First-principles data

- gaseous Si(GeH3)(OMe)3, name: (germyl)trimethoxysilane: ωB97M-V without VV10//ωB97X-D3(BJ) (remark: not checked against measurements) static isotropic electronic polarizability α_iso 16.0 Å³
- gaseous HfCp2(NH2)2, name: diamidobis(cyclopentadienyl)hafnium: ωB97M-V without VV10//ωB97X-D3(BJ) (remark: not checked against measurements) static isotropic electronic polarizability α_iso 23.3 Å³
- gaseous ICN, name: cyanogen iodide: ωB97M-V without VV10//ωB97X-D3(BJ) (remark: not checked against measurements) static isotropic electronic polarizability α_iso 7.16 Å³
- gaseous MgCp2, name: bis(cyclopentadienyl)magnesium: ωB97M-V without VV10//ωB97X-D3(BJ) (remark: not checked against measurements) static isotropic electronic polarizability α_iso 18.0 Å³
- gaseous CuCl(PF3), name: chloro(trifluorophosphine)copper: ωB97M-V without VV10//ωB97X-D3(BJ) (remark: not checked against measurements) static isotropic electronic polarizability α_iso 9.33 Å³
- gaseous Zr(O)H2, name: dihydridooxozirconium: ωB97M-V without VV10//ωB97X-D3(BJ) (remark: not checked against measurements) static isotropic electronic polarizability α_iso 7.00 Å³
- gaseous InFCl, name: chlorofluoroindium: ωB97M-V without VV10//ωB97X-D3(BJ) (remark: not checked against measurements) static isotropic electronic polarizability α_iso 8.03 Å³
- gaseous RhCp, name: (cyclopentadienyl)rhodium: ωB97M-V without VV10//ωB97X-D3(BJ) (remark: not checked against measurements) static isotropic electronic polarizability α_iso 12.7 Å³